NiGeF4 (C2/c) / PBEsol+DMFT / largest lasting magnetic moment of any d shell in the paramagnetic regime 1.932 Bohr magnetons / max. d-shell μ_inst 1.949 Bohr magnetons